Computed values

r2SCAN+rVV10 gives a surface O atom (bonded to 2 H and Zn; donating 2 H bonds to O; 0.5 Å above the adsorbate-free surface's top heavy atom) beside reacted SiHMe3 (split into C3H9Si (on O) and H (on Zn)) on ZnO(0001) (wurtzite, hydroxylated, 5.6 bridging OH/nm²) (θ = 0.92 nm⁻²) (remark: the slab has an unscreened polarization field; other products may be lower) a minimum O–H bond length of 0.97 angstrom, a max. O-H bond distance of 1.01 angstrom, an O–Zn bond length of 2.03 angstrom and a shortest H···O distance as hydrogen-bond donor of 1.65 angstrom.